DFT results

* GaN (space group No. 194): DFT-PBEsol density 7.218 g/cm³, mean distance to the nearest neighbour 2.128 Å, lattice constant a 2.970 Å, lattice constant c 5.043 Å, shortest distance from Ga to another atom 2.128 Å [experiment: GaN (P63mc): density 6.15 g/cm³ (298 K)]